Ti2Ru4Ni2Al3Si in I4mm
functional: PBEsol+DMFT
calculated electronic band gap: 0.00 eV

Sc5RhAg4 in P4/mmm
functional: vdW-DF3-opt1
calculated electronic band gap: 0.00 eV